Q: What does LAK on r2SCAN geometries give for an H atom (neighbours Zn at 1.65 Å (which has 3 O), Zn at 1.65 Å (3 O); nearest O at 2.65 and 3.00 Å) at an O vacancy holding one H (charge -1; as H on metal; the missing O was bonded to 1 Ga and 2 Zn; nearest metals Zn at 2.0 Å, Zn at 2.0 Å, Ga at 2.1 Å, In at 2.6 Å and Ga at 3.3 Å) in amorphous InGaZnO_x (In/Ga/Zn molar ratio 5/1/3) (remark: such values missed their lab check, which had only other elements; a learned potential made the glass; metals trap two of the electrons, and in HSE06 such forms are almost never as stable as charge +1)?
A: The ²H quadrupole coupling constant C_Q is 0.088 MHz and the asymmetry ηQ of the quadrupole coupling tensor is 0.13.